1. aqueous-phase Si–N bond breaking by NH3 in silicon nitride modeled by the Si(NHSiH3)3-NH2 cluster, 3 further explicit waters, etchant at 1 mol/L, associative path: PBE0-D3(BJ)/SMD//B3LYP-D4 (remark: this method missed its lab check; ωB97M-V's Si-N barriers are far below those from measured etch rates) effective activation Gibbs energy at 25 °C (maximum rise above the lowest preceding minimum, reactants included) 72.7 kJ/mol, log10 of the Eyring rate constant per bond (s⁻¹) at 25 °C and 1 M etchant 0.0
2. unsupported 6-cation-layer (010) slab cleaved from ferroelectric o-HfO2 (Pca21), polar axis c, 1×2 cell, bare: HSE06 on r²SCAN+rVV10 geometries (remark: not checked against measurements; it may have no barrier to the lower form; only metastable) surface energy σ (mean of both faces) 1.93 J/m^2, E − E(bulk monoclinic P21/c) 600.2 meV per cation, absolute value of the vacuum-level discontinuity across the film 0.00 eV
3. amorphous InGaZnO4 (a-InGaZnO4), In atom (bonded to 5 O and 1 H; to 6 O without the defect; 2.35 Å from the defect) at an O vacancy with one H 3.4 Å away (charge -1; as H on metal; the missing O was bonded to 3 In and 1 Ga; the metals nearest to the vacant site are Ga at 1.5 Å, Zn at 1.9 Å, Ga at 2.2 Å, Zn at 3.2 Å and Ga at 3.3 Å): HSE06 on r²SCAN geometries (remark: such values missed their lab check, which had only other elements; a learned potential made the glass; metals trap two of the electrons, and in HSE06 such forms are almost never as stable as charge +1) quadrupole coupling constant C_Q of ¹¹⁵In -196 MHz
4. single Ni atom adsorbed on free-standing monolayer 2H-MoS2 under −2% biaxial strain: HSE (remark: not checked against measurements) binding energy of the free neutral atom to the sheet (positive if bound) 1.80 eV
5. 4H-silicon carbide (P63mc), Mg-Ti pair (Mg_Si–Ti_Si), on the quasi-cubic site of Si and the quasi-cubic site of Si, net spin 2 μB at charge 0 and 1 μB at charge -1: HSE (remark: the spin is unsure) configuration coordinate displacement ΔQ for the 0/-1 transition 0.72 amu^½ Å, maximum ionic displacement between the 0 and -1 charge states 0.06 Å
6. Si0.5Ge0.5(100)-(2×1), with one Cl on each dimer atom, one impact of a neutral 35 eV Ar atom, incident along the normal, aimed at a point 0.1 Å from the middle of the widest gap between the top atoms, on a line that passes 1.85 Å from Ge 1.2 Å below the top and 0.23 Å from Ge 2.5 Å below the top, slab at 0 K, depths below the host's highest atom, negative above it: r²SCAN molecular dynamics (remark: one trajectory, not a mean) distance from the projectile to the nearest atom at 1 fs 3.72 Å, distance from the projectile to the nearest atom at 6 fs 3.29 Å, distance from the projectile to the nearest atom at 11 fs 2.94 Å, distance from the projectile to the nearest atom at 16 fs 2.71 Å, distance from the projectile to the nearest atom at 21.1 fs 2.64 Å, distance from the projectile to the nearest atom at 26.2 fs 2.74 Å
7. Ni(111) with a terrace Cl coverage of 1.2 nm⁻², etch step *NiCl + *Cl → NiCl2(g) (the Ni is an adatom, and takes Cl from the terrace), 0.83 nm² cell: RPBE//r²SCAN+rVV10 (remark: not checked against measurements; the open-shell product is less sure) ΔE_rxn (to separated products) 1.64 eV, energy to desorb the gaseous product 1.85 eV
8. amorphous In-Ga oxide (In:Ga = 1:1), nearest metal to an H on metal at interstitial H (charge -1): HSE06 ΔSCF on r²SCAN geometries (remark: not checked against measurements; a learned potential made the glass; without the cell's charged background, about 0.2 eV higher per unit of positive charge; some sites include a lasting rearrangement of the glass; most sites probably have a lower form) Ga 2p core-level shift (CLS) averaged over 20 Ga sites and referenced to the mean Ga binding energy in the defect-free film -0.32 eV, lowest Ga 2p chemical shift from the mean gallium binding energy in the defect-free film (20 sites where the atom is gallium) -0.69 eV, Ga 2p chemical shift with respect to the average Ga 2p binding energy in the defect-free film, highest of 20 sites where that atom is gallium 0.16 eV, site-averaged gallium 2p core-electron binding energy shift (ΔCEBE) for the 7 sites bonded to 3 oxygen and 1 hydrogen atoms, relative to the gallium mean in the defect-free film -0.21 eV, site-averaged gallium 2p core-electron binding energy shift (ΔCEBE) for the 12 sites bonded to 4 oxygen and 1 hydrogen atoms, relative to the gallium mean in the defect-free film -0.38 eV, In 3d core-level shift (CLS) averaged over 12 In sites and referenced to the mean In binding energy in the defect-free film -0.27 eV
9. vacancy of Sn beside an adatom of H in free-standing monolayer 1T-SnS2: rev-vdW-DF2 (remark: such values missed their lab check) (-1/-2) defect level above the top of the valence band 2.46 eV, (-1/-2) defect level below the bottom of the conduction band -0.97 eV, (-1/-2) transition level referenced to vacuum -4.49 eV
10. BAs (F-43m), in hydrostatic tension: r²SCAN deformation energy at mean linear strain εm = 12% 541.4 meV per atom, deformation energy at mean linear strain εm = 14% 695.0 meV per atom, deformation energy at mean linear strain εm = 16% 856.5 meV per atom, deformation energy at mean linear strain εm = 18% 1023.1 meV per atom, deformation energy at mean linear strain εm = 20% 1192.8 meV per atom
11. subsurface interstitial N under the Mo/Si-terminated tetragonal MoSi2(110) surface, the most weakly bound atom of an adsorbed layer of 5.6 N atoms/nm² (3 per cell), with the others left on the surface, most stable site up to 2.15 Å deep: r²SCAN+rVV10 on rescaled rev-vdW-DF2 geometries (remark: the same calculation in rev-vdW-DF2 missed its lab check on pure metals; metastable, as a structure with another adatom moved lies lower) energy relative to the N adatom 1.17 eV
12. rutile tin dioxide, N-Zn pair (N_O–Zn_Sn), charge +2, spin 1/2, about C1 symmetry, nucleus: O with 1 N at 1.36 Å and 2 Sn at 2.21 to 2.26 Å, 1.36 Å from the atom with the most spin: HSE p-orbital spin population in the atom's PAW sphere 0.052 electrons
13. reaction Ru(acac)3(g) + 69/4 O2(g) → Ru(s) + 15 CO2(g) + 21/2 H2O(g), acac: acetylacetonate: rev-vdW-DF2 (remark: this method missed its lab check, putting depositions too far uphill) electronic energy change of the reaction, ΔE -70.99 eV, thermodynamic driving force as ΔG of reaction at 200 °C, each gas at 1 bar -75.33 eV, thermodynamic driving force as ΔG of reaction at 300 °C, each gas at 1 bar -76.28 eV, thermodynamic driving force as ΔG of reaction at 400 °C, each gas at 1 bar -77.23 eV
14. Co(iPr-amd)2 adsorbed on Co/Si-terminated CoSi(100) precovered with 20.5 Co per nm², 1.56 nm² cell, iPr-amd: N,N'-diisopropylacetamidinate: optB88-vdW//rev-vdW-DF2 (remark: the same calculation in rev-vdW-DF2 missed its lab check on clean surfaces) adsorption energy (negative values indicate binding) -5.08 eV
15. galena (lead(II) sulfide), Ag substitutional on Pb: DD-RSH-CAM r_min(Ag–S), charge state q = -1 2.64 Å, silver displacement from the lattice site in the -1 charge state 0.63 Å
16. beta-gallium(III) oxide, Li-S pair (Li_Ga–S_O), charge +2, at a 6-fold site of Ga and a 4-fold site of O, C1 but nearly Cs symmetry, local vibrational mode: the highest of 2: r²SCAN kinetic energy distribution (KED) fraction for the more strongly contributing of 2 O atoms located 1.59 Å from the defect S 0.36, KE(O)/KE(mode) for O at 1.59 Å from defect S (lower ratio of 2 such atoms) 0.30, fractional contribution of the defect's sulfur atom to the kinetic energy of the mode 0.24
17. zinc-blende GaAs (F-43m), As on Ga's site next to Cu on Ga's site, in its lowest form at each charge: r²SCAN relaxation volume in charge state -1 with the Fermi level at the valence band maximum 2.0 Å3, relaxation volume for q = -1, EF at the CBM -15.8 Å3, strain derivative of the defect formation energy, dE_f/dε, for biaxial tension in the (001) plane, q = -1, EF at the VBM -10 meV/%, strain derivative of the defect formation energy for uniaxial stress along [110] (tensile strain positive), charge state -1, EF at the VBM, minimum over defect orientations -13 meV/%, max. dE_f/dε over orientations (uniaxial stress ∥ [110], tensile ε > 0, q = -1, EF = E_VBM) 3 meV/%
18. amorphous In-Ga-Zn oxide (In:Ga:Zn = 2:1:2), O atom (bonded to 1 In and 2 Ga; 2.95 Å from the defect) at an O vacancy with one H 2.9 Å away (charge -1; as H on metal; the missing O was bonded to 2 Ga and 1 Zn; the metals nearest to the vacant site are In at 2.1 Å, In at 2.1 Å, Zn at 2.2 Å, Zn at 3.3 Å and Ga at 3.4 Å): r²SCAN (remark: not checked against measurements; a learned potential made the glass; it may ionize in a larger cell; metals trap two of the electrons, and in HSE06 such forms are almost never as stable as charge +1; includes a lasting rearrangement of the glass; without the cell's charged background, about 0.2 eV higher per unit of positive charge; with the core hole its sign may differ) initial-state oxygen 1s core-electron binding energy minus its mean value in the film without defects 0.24 eV, initial-state O 1s core-level shift (CLS) from the same atom's binding energy in the pristine structure -0.30 eV
19. rutile titanium dioxide, Ti vacancy, net spin 2 μB at charge 0 and 1 μB at charge -1: HISS (remark: one charge is never the lowest (negative U); one vibration describes it poorly; depends on the cell's size; the host also self-traps holes; such barriers missed their lab check, and real ones can be far lower) classical barrier for hole capture at charge state -1 (configuration-coordinate diagram) 0.00 eV, Marcus activation energy for hole capture by the defect in charge state -1 0.00 eV
20. MeOH adsorbed on bare Si(111), with adatoms and rest atoms (2×2), coverage 0.65 per nm², intact: r²SCAN+rVV10 surface deformation energy 0.06 eV, E_def(adsorbate) 0.05 eV, adsorbate-slab interaction energy, excluding deformation energies -0.69 eV, nonlocal dispersion contribution to the adsorption energy -0.13 eV, ΔZPE of adsorption 0.05 eV, maximum adsorbate vibrational wavenumber (harmonic approximation) 3706 cm-1
21. gas-phase formation of AlH2Cl and BH2Cl from AlHCl2 and BH3 via ligand exchange: collision-limit rate theory on ωB97M-V//ωB97X-D3(BJ) (remark: not checked against measurements; no saddle was found, and the real rate may be far lower; the pair may be trapped as a complex) common logarithm of an upper bound on the high-pressure-limit reaction probability per collision at 100 °C -7.7, common logarithm of an upper bound on the high-pressure-limit reaction probability per collision at 200 °C -6.0, common logarithm of an upper bound on the high-pressure-limit reaction probability per collision at 300 °C -4.9, common logarithm of an upper bound on the high-pressure-limit reaction probability per collision at 400 °C -4.1
22. the aqueous oxidation of the Si-Ge bond of Si(GeH3)2(OH)-GeH3 (a cluster model of SiGe) by H2O2 with HCl, 3 further explicit waters, etchant at 1 mol/L, its parts already together, multistep oxidation: r²SCAN-D4/SMD//B3LYP-D4 (remark: this method missed its lab check; the change with temperature is unreliable; a structure keeps a stray imaginary mode; ωB97M-V's barriers for Ge and SiGe are far above those from measured etch rates) log10 k (Eyring, per bond, k in s⁻¹, 80 °C, 1 M preassociated etchant) 0.1
23. h-BN-like ZnO with 2.08% Ge and 2.08% compensating vacancies on the cation sublattice, constrained to be planar, stress-free, one quasi-random Zn46GeO48 cell: r²SCAN (remark: not checked against measurements) cell parameter a 3.420 Å, c-axis lattice parameter 4.461 Å
24. CpZr(NMe2)3 adsorbed on clean Cu(100), coverage 0.99 per nm², intact: vdW-DF2 (remark: the same calculation in r2SCAN+rVV10 missed its lab check) E_ads (negative for stable adsorption) -0.77 eV